- surface reaction H₂(ad) → 2 H(ad) on Mo(110) with coadsorbed N(CH₃)₂ (2.7 nm⁻²), surface cell area 1.12 nm²: optB88-vdW//rev-vdW-DF2 (remark: the same calculation in rev-vdW-DF2 missed its lab check on clean surfaces' barriers; the top lies below the separated reactants or products) reverse barrier referenced to the products adsorbed separately 1.09 eV, energy of the activated complex relative to the reactant in the gas phase -0.36 eV, difference in gas-referenced transition-state energy between the covered and clean surfaces (covered − clean) -0.09 eV